Calculated properties

| compound | symmetry | method | total magnetic moment per atom [μB/atom] |
|---|---|---|---|
| LiBeBN2 | Cmme | r2SCAN+rVV10 | 0.00 |
| La2ZnSb4 | I-4m2, #119 | r2SCAN | 0.00 |
| lead sulfate (PbSO4) | I41/amd, #141 | r2SCAN | 0.00 |
| Ta7Re3Ni6B2 | Amm2, #38 | PBE | 0.00 |
| BaAg2SiO4 | I-42m, #121 | HSE06 | 0.00 |
| BaMnCoAs2 | P4/mmm | r2SCAN | 0.15 |
| YCoH6 | R-3m | r2SCAN | 0.00 |
| chalcopyrite ZnSiP2 | I-42d | r2SCAN | 0.00 |